DFT results

| Crystal | Symmetry | Theory | Bulk modulus [GPa] |
|---|---|---|---|
| Sc5Ag4Al | #123 | r2SCAN meta-GGA | 87 |
| CsGeSb | #186 | r2SCAN meta-GGA | 27 |